Crystal; System; Method; Remark; min. Al-C bond distance [Å]; Al-C bond length (max) [Å]; Shortest adsorbate–surface Al–O distance [Å]; d_max(Al–O_surf) [Å]; Height z (z = 0 at the top heavy atom of the adsorbate-free surface) [Å]
bare wurtzite ZnO(10-10); "Al atom (in C2H6Al; bonded to 2 C, and to 2 O of the surface) of the adsorbed product of the step AlMe3 → AlMe2* + Me*, coverage 0.75 per nm²"; r²SCAN+rVV10; the product may have lower forms; 1.95; 2.07; 1.83; 1.84; 1.2